Simulation summary

Within HSE06, Ga on Si's site near the interface of amorphous SiO2 on amorphous InGaZnO4 (1.8 Å into the amorphous SiO2 from interface 2, at a site bonded to 4 O) (remark: one site in one model) is found to have an integrated spin density in charge state 0 of 1 μ_B, a shortest bond length of the Ga atom, to O, charge state 0 of 1.750 Å, a net atomic charge on the Ga atom from IAO population analysis, charge state 0 of 1.21 e and a largest Hirshfeld-projected spin on any one atom, an O atom, charge state 0 of 0.69 μ_B.